LAK on r2SCAN geometries gives a Zn atom (neighbours O at 1.87, 1.91 and 1.99 Å; H at 1.74 Å; nearest metal Ga at 2.84 Å; 1.74 Å from the defect) at interstitial H (charge 0; as H on metal; nearest metals Zn at 1.7 Å, Zn at 1.8 Å, In at 3.0 Å, Zn at 3.1 Å and Ga at 3.5 Å) in low-density amorphous InGaZnO$_{4}$ (5.24 g/cm³) (remark: a learned potential made the glass; the structure isn't a minimum in HSE06; the isotropic part lacks core polarization; this form is never the stable one in HSE06) an isotropic ⁶⁷Zn hyperfine coupling of -19.3 MHz, a principal ⁶⁷Zn hyperfine value (smallest in size) of 5.1 MHz, a principal ⁶⁷Zn hyperfine value (middle in size) of -27.0 MHz and a principal ⁶⁷Zn hyperfine value (largest in size) of -36.1 MHz.